Formula; Case; Theory; Remark; ΔE_B(In 1s, initial state) with respect to the pristine-film In average [eV]; Defect-induced initial-state shift in the In 1s binding energy of the same atom [eV]
amorphous InGaZnO4 (cooled at 3 K/ps); "In atom (bonded to 6 O; to 5 O without the defect; 3.92 Å from the defect) at an O vacancy (charge +2; the missing O was bonded to 2 Ga and 1 Zn; nearest metals Ga at 1.9 Å, Zn at 1.9 Å, Ga at 2.0 Å, Zn at 3.2 Å and Zn at 3.3 Å)"; r²SCAN; "not checked against measurements; a learned potential made the glass; without the cell's charged background, about 0.2 eV higher per unit of positive charge; with the core hole its sign may differ"; 0.30; -0.24